Computed values

A boron interstitial (B_i) in chalcopyrite CuBSe2 (space group I-42d) was studied in HSE06 (remark: further charges may be stable), where its (+/-) defect level above the top of the valence band equals 1.06 eV and its (+/-) defect level below the bottom of the conduction band equals 1.33 eV. HfCl2 (space group P21/m) was studied in r2SCAN+rVV10 shifted to the HSE06 gap, where its n(589 nm) equals 2.42. Within r2SCAN, a neutral Zr vacancy in MoSi2-type Zr2Pd (space group I4/mmm) (Zr-rich) (remark: ends as Pd on Zr's site, 3.7 Å from a vacancy of Pd) is found to have a variation of the total magnetic moment of 0.0 μB. AuLaSb2 (space group P4/nmm) was studied in PBE+D3, where its longitudinal elastic wave velocity equals 3.53 km/s, its shear sound velocity equals 1.87 km/s and its Debye temperature equals 210 K.